Relaxed structures from a DFT study of the etch step *NH2 + *NH → *N + NH3(g) (NH3 forming from NH2 and a neighbouring NH; once the site has reacted with 3 HCl) on bare AlN(10-10)

They can include metastable forms and reference structures, such as a clean host or a free molecule. Learned potentials proposed many of the starting structures, and made any amorphous part.

A slab (Al48Cl3N47), relaxed in r2SCAN+rVV10 with the first 48 atoms held:
98
Lattice="10.556 0 0 -4.6852 8.7729 0 0 0 25" pbc="T T F"
N 8.3 0.931 6.001
N 0.482 2.393 6
N 3.22 3.856 6
N 5.958 5.318 6
N -1.861 6.78 6
N 0.877 8.242 6
Al 1.306 0.851 6.201
Al 4.044 2.313 6.201
Al 6.782 3.775 6.202
Al -1.037 5.237 6.201
Al 1.701 6.699 6.201
Al 4.439 8.161 6.201
Al 6.656 0.716 6.763
N 3.024 0.928 6.84
Al -1.162 2.178 6.763
N 5.762 2.39 6.84
Al 1.576 3.64 6.763
N -2.057 3.853 6.84
Al 4.313 5.102 6.763
N 0.681 5.315 6.84
Al -3.505 6.564 6.763
N 3.419 6.777 6.84
Al -0.767 8.026 6.763
N -4.399 8.239 6.84
N 6.92 0.221 8.64
N -0.898 1.683 8.64
N 1.84 3.146 8.64
N 4.577 4.608 8.64
N -3.241 6.07 8.64
N -0.503 7.532 8.64
Al -0.009 0.019 8.68
Al 2.728 1.482 8.68
Al 5.466 2.944 8.681
Al -2.352 4.406 8.681
Al 0.386 5.868 8.68
Al 3.124 7.33 8.68
Al 5.277 0.003 9.512
N 1.644 0.218 9.535
Al 8.015 1.465 9.512
N 4.381 1.68 9.535
Al 0.197 2.927 9.512
N 7.119 3.143 9.536
Al 2.934 4.389 9.512
N -0.699 4.605 9.535
Al 5.673 5.851 9.512
N 2.039 6.067 9.535
Al -2.146 7.314 9.512
N 4.777 7.529 9.535
Al 1.364 0.743 11.338
N 8.295 0.942 11.33
Al 4.11 2.193 11.342
N 0.475 2.407 11.312
Al 6.821 3.664 11.323
N 3.213 3.865 11.33
Al -0.98 5.131 11.327
N 5.95 5.358 11.337
Al 1.77 6.605 11.322
N -1.875 6.806 11.328
Al 4.502 8.04 11.342
N 0.847 8.27 11.337
N 8.479 3.858 12.143
N 0.688 5.335 12.143
Al 6.637 0.749 12.197
N 2.989 0.952 12.25
Al -1.17 2.217 12.184
N 5.746 2.417 12.214
Al 1.547 3.668 12.184
Al 4.296 5.136 12.197
Al -3.493 6.602 12.247
N 3.405 6.805 12.214
Al -0.805 8.038 12.247
N -4.4 8.281 12.249
Al 8.152 4.288 13.947
Al 0.512 5.845 13.947
Al 10.4 0.011 14.017
N 6.926 0.192 14.042
Al 2.817 1.598 14.017
N -0.883 1.738 14.027
N 1.786 3.163 14.027
N 4.598 4.586 14.042
N 7.341 6.011 14.036
N -0.469 7.478 14.036
Al 5.497 2.913 14.096
Al 3.132 7.288 14.096
Al 5.195 0.092 14.695
Al 7.965 1.563 14.7
Al 2.88 4.486 14.7
N -0.789 4.773 14.695
Al 5.644 5.97 14.695
N 4.4 1.667 14.847
N 7.134 3.1 14.843
N 2.066 6.031 14.843
N 4.777 7.506 14.847
Al 0.079 3.148 14.955
Al -1.686 6.452 15.072
Cl 1.635 0.235 15.329
Cl 0.294 2.746 17.035
Cl -1.827 6.714 17.173

A slab (Al48Cl3N47), relaxed in r2SCAN+rVV10 with the first 48 atoms held:
98
Lattice="10.556 0 0 -4.6852 8.7729 0 0 0 25" pbc="T T F"
N 8.3 0.931 6.001
N 0.482 2.393 6
N 3.22 3.856 6
N 5.958 5.318 6
N -1.861 6.78 6
N 0.877 8.242 6
Al 1.306 0.851 6.201
Al 4.044 2.313 6.201
Al 6.782 3.775 6.202
Al -1.037 5.237 6.201
Al 1.701 6.699 6.201
Al 4.439 8.161 6.201
Al 6.656 0.716 6.763
N 3.024 0.928 6.84
Al -1.162 2.178 6.763
N 5.762 2.39 6.84
Al 1.576 3.64 6.763
N -2.057 3.853 6.84
Al 4.313 5.102 6.763
N 0.681 5.315 6.84
Al -3.505 6.564 6.763
N 3.419 6.777 6.84
Al -0.767 8.026 6.763
N -4.399 8.239 6.84
N 6.92 0.221 8.64
N -0.898 1.683 8.64
N 1.84 3.146 8.64
N 4.577 4.608 8.64
N -3.241 6.07 8.64
N -0.503 7.532 8.64
Al -0.009 0.019 8.68
Al 2.728 1.482 8.68
Al 5.466 2.944 8.681
Al -2.352 4.406 8.681
Al 0.386 5.868 8.68
Al 3.124 7.33 8.68
Al 5.277 0.003 9.512
N 1.644 0.218 9.535
Al 8.015 1.465 9.512
N 4.381 1.68 9.535
Al 0.197 2.927 9.512
N 7.119 3.143 9.536
Al 2.934 4.389 9.512
N -0.699 4.605 9.535
Al 5.673 5.851 9.512
N 2.039 6.067 9.535
Al -2.146 7.314 9.512
N 4.777 7.529 9.535
Al 1.363 0.742 11.335
N 8.287 0.933 11.31
Al 4.112 2.188 11.346
N 0.478 2.409 11.303
Al 6.817 3.663 11.322
N 3.207 3.862 11.342
Al -0.976 5.136 11.323
N 5.948 5.356 11.336
Al 1.77 6.608 11.329
N -1.865 6.811 11.328
Al 4.498 8.038 11.337
N 0.854 8.278 11.354
Al 9.368 2.214 12.141
N 8.478 3.869 12.13
Al 6.659 0.755 12.236
N 5.747 2.411 12.212
Al 1.538 3.66 12.194
Al 4.293 5.141 12.198
N 0.69 5.331 12.156
Al -3.487 6.6 12.236
N 3.402 6.81 12.224
N -4.394 8.268 12.23
N 2.983 0.954 12.262
Al -0.798 8.04 12.258
N -0.895 1.716 13.91
Al 8.144 4.291 13.933
Al 10.389 0.004 13.981
Al 2.818 1.587 14.032
N 4.599 4.578 14.033
Al 0.521 5.838 13.962
N -3.199 6.023 14.029
N 6.965 0.226 14.107
Al 5.51 2.903 14.088
N 1.759 3.148 14.09
Al 3.139 7.304 14.118
N -0.456 7.477 14.053
Al 5.22 0.098 14.712
Al 2.888 4.489 14.69
N -0.781 4.754 14.717
Al 5.657 5.956 14.686
N 7.132 3.116 14.825
N 4.798 7.495 14.841
Al 8.048 1.598 14.858
N 4.402 1.666 14.854
Al -0.015 3.079 14.883
N 2.075 6.031 14.858
Al -1.681 6.45 15.075
Cl 1.598 0.277 15.365
Cl -0.906 2.162 16.778
Cl -1.818 6.721 17.177
